Calculated properties

r2SCAN+U run on FeMnLaCaO6 in Pc, #7 finished: maximum local moment m_max = 3.92 μB, saturation magnetic polarisation Js = 0.82 T, E(lowest non-FM order) − E(FM) = 18 meV per magnetic atom
r2SCAN run on Al3Cu2Eu in P6/mmm, #191 finished: maximum local moment m_max = 6.73 μB, saturation magnetic polarisation Js = 0.00 T, absolute value of the spin polarization at EF = 0.00 %, E(lowest non-FM order) − E(FM) = -28 meV per magnetic atom
r2SCAN+U run on W12GaIn11O48 in Cmmm, #65 (remark: the magnetic order is undecided) finished: maximum local moment m_max = 0.45 μB, saturation magnetic polarisation Js = 0.00 T, E(lowest non-FM order) − E(FM) = 0.0 meV per magnetic atom
r2SCAN run on Nb3TiS6 in P6322, #182 (remark: the magnetic order is undecided) finished: maximum local moment m_max = 0.78 μB, saturation magnetic polarisation Js = 0.06 T, absolute value of the spin polarization at EF = 74 %, E(lowest non-FM order) − E(FM) = 2 meV per magnetic atom
r2SCAN run on Fe2Rh in Cmcm finished: maximum local moment m_max = 3.25 μB, saturation magnetic polarisation Js = 2.12 T, absolute value of the spin polarization at EF = 40 %, E(lowest non-FM order) − E(FM) = 125 meV per magnetic atom
r2SCAN+rVV10 run on CoCaOTe in P63mc, #186 finished: maximum local moment m_max = 2.02 μB, saturation magnetic polarisation Js = 0.00 T, E(lowest non-FM order) − E(FM) = -92 meV per magnetic atom
r2SCAN run on II-Nb2Ni4O9 finished: maximum local moment m_max = 1.60 μB, saturation magnetic polarisation Js = 0.00 T, E(lowest non-FM order) − E(FM) = -25 meV per magnetic atom
r2SCAN run on Fe4Rh3 in R-3m finished: maximum local moment m_max = 3.14 μB, saturation magnetic polarisation Js = 1.92 T, absolute value of the spin polarization at EF = 57 %, E(lowest non-FM order) − E(FM) = 62 meV per magnetic atom
r2SCAN run on CaV3O6 in Immm finished: maximum local moment m_max = 1.00 μB, saturation magnetic polarisation Js = 0.22 T, E(lowest non-FM order) − E(FM) = 14 meV per magnetic atom
r2SCAN run on Eu3Ge5 in Cmcm, #63 (remark: the magnetic order is undecided) finished: maximum local moment m_max = 6.77 μB, saturation magnetic polarisation Js = 0.43 T, absolute value of the spin polarization at EF = 9 %, E(lowest non-FM order) − E(FM) = -2 meV per magnetic atom
rev-vdW-DF2 run on Ne63Cl in Fm-3m, #225 (remark: the magnetic order is undecided) finished: maximum local moment m_max = 0.91 μB, saturation magnetic polarisation Js = 0.01 T, absolute value of the spin polarization at EF = 100 %
r2SCAN+U+rVV10 run on FeLi2Cl4 in Imma, #74 finished: maximum local moment m_max = 3.60 μB, saturation magnetic polarisation Js = 0.00 T, E(lowest non-FM order) − E(FM) = -1 meV per magnetic atom
r2SCAN run on MoVAs2 in Pmc21, #26 finished: maximum local moment m_max = 1.31 μB, saturation magnetic polarisation Js = 0.00 T, absolute value of the spin polarization at EF = 0.00 %, E(lowest non-FM order) − E(FM) = -31 meV per magnetic atom
r2SCAN+U run on Lu16Cu15MoO48 in P-1 finished: maximum local moment m_max = 0.62 μB, saturation magnetic polarisation Js = 0.01 T, absolute value of the spin polarization at EF = 99 %, E(lowest non-FM order) − E(FM) = -5 meV per magnetic atom
r2SCAN run on Pd in Fm-3m, #225 finished: maximum local moment m_max = 0.44 μB, saturation magnetic polarisation Js = 0.32 T, absolute value of the spin polarization at EF = 80 %, E(lowest non-FM order) − E(FM) = 12 meV per magnetic atom
r2SCAN run on Ga2Re in Fddd, #70 finished: maximum local moment m_max = 0.40 μB, saturation magnetic polarisation Js = 0.13 T, absolute value of the spin polarization at EF = 32 %, E(lowest non-FM order) − E(FM) = 7 meV per magnetic atom